Computed values

Q: What does DFT-HSE06 give for LaY2TaO7 [Cmcm]?
A: The electronic permittivity is 4.04, the refractive index is 2.01, the birefringence is 0.035, the reflectance below the gap is 0.113 and the electronic polarisability is 18.2 Å³ per formula unit.